Calculations on the initial uptake of WCl5 with no inhibitor on bare Cu(111) as against amorphous SiO2 with 4.1 × 10¹⁴ OH/cm² (under 10 Pa of precursor) with transition-state theory on optB88-vdW//r²SCAN+rVV10 (no better than guessing on published processes) (remark: r2SCAN+rVV10 missed its lab check on sticking probabilities; first steps on ideal surfaces, not a film's selectivity; one patch of a glass that a learned potential made; the slab has a lower form; this approach missed its lab check on selectivity; uptake on Cu(111) may be too high) yield a log10 of the uptake rate on Cu(111) over that on SiO2 (250 °C) of 0.1.